Calculated properties

r²SCAN gives Co2In2Ga in Immm a plasma energy of 5.50 eV, a √⟨v_F²⟩ of 7.45 ×10⁵ m/s, a resistivity–mean free path product (ρλ) of 14.1 ×10⁻¹⁶ Ω m², an ωp,min of 4.54 eV, a plasma frequency along the direction where it is highest of 6.75 eV and a ρλ product along the best axis of 9.20 ×10⁻¹⁶ Ω m².
HSE predicts that Fe2O7Sc2 in Fd-3m has a computed band gap in one spin channel of 3.09 eV.